Compound & Case & Theory & Bader partial charge on the aluminum atom [e] & Total ligand charge from Bader analysis [e] & Δz of the Al atom (positive outward) [angstrom] & Shortest Al-surface bond distance, d$_{min}$ [angstrom] & Number of remaining Al–surface bonds \\
\hline
Al$_{2}$O$_{3}$(0001) (α phase, bare surface) & top Al atom (originally bonded to 3 O) carrying 3 Cl (the surface has 3 H on its O atoms), 1.37 nm² cell & r2SCAN+rVV10 & 2.55 & -2.52 & 1.10 & 1.87 & 3 \\